DFT results

titanium selenide (Ti$_{3}$Se$_{5}$) in P-1, no. 2 / BEEF-vdW / density of states within about 0.4 eV of the Fermi level: 0.655 states/eV per atom
BaRhIrSn$_{2}$ intermetallic in I-4m2, no. 119, K substitutional on Ba (KBa), 1 out of 5 / DFT-r2SCAN / density of states within about 0.4 eV of the Fermi level: 0.364 states/eV per atom
Nb3Mo13 in Amm2, Mn substituting for Mo (site 6 of 7), 1 in 26 / OFR2 / density of states within about 0.4 eV of the Fermi level: 0.594 states/eV per atom
cesium ruthenium arsenide (CsRu$_{2}$As$_{2}$) in I4/mmm, no. 139 / optB88-vdW / density of states within about 0.4 eV of the Fermi level: 0.755 states/eV per atom
NiAuIn$_{4}$ intermetallic in P4/mmm, no. 123, neutral In vacancy (VIn), supercell of 24 atoms / DFT-HSE06 / density of states within about 0.4 eV of the Fermi level: 0.333 states/eV per atom
zinc tungsten nitride (ZnW$_{8}$N$_{9}$) in R3m, no. 160, pair in the far arrangement / r2SCAN+SOC (remark: doubtful: the average over energy may be far from the value at the Fermi level itself, and can even change the other way) / density of states within about 0.4 eV of the Fermi level: 0.409 states/eV per atom
VSiSb in P4/nmm / WC / density of states within about 0.4 eV of the Fermi level: 0.313 states/eV per atom
zirconium bismuth arsenide (Zr$_{2}$BiAs) in P6$_{3}$/mmc, no. 194, Sb substitutional on Bi (SbBi), 1 out of 8 / DFT-HSE06 / density of states within about 0.4 eV of the Fermi level: 0.251 states/eV per atom